| formula | space group | system | functional | remark | A(¹¹⁵In) principal value (smallest in magnitude) [MHz] | indium-115 hyperfine tensor eigenvalue with the second-largest absolute value [MHz] | largest-magnitude principal value of the ¹¹⁵In hyperfine tensor [MHz] |
|---|---|---|---|---|---|---|---|
| bixbyite In2O3 | - | Ni incorporated on the In sublattice, charge 0, spin 1/2, on the In site with 6 O at a mean 2.18 Å, about Ci symmetry, nucleus: In with 6 O at 2.12 to 2.24 Å, 3.79 Å from the atom with the most spin, mean of 2 alike | hybrid DFT (HSE06) | the isotropic part lacks core polarization | 24.4 | 25.0 | 25.4 |
| monoclinic indium gallium zinc oxide (InGaZnO4) | P2/m | pair made of a vacant Zn site and a vacant Zn site, Ga and Zn ordered in rows, charge -1, spin 1/2, about C1 symmetry, nucleus: In with 6 O at 2.08 to 2.27 Å, 4.67 Å from the atom with the most spin | hybrid DFT (HSE06) | the isotropic part lacks core polarization | -0.27 | -1.79 | -1.98 |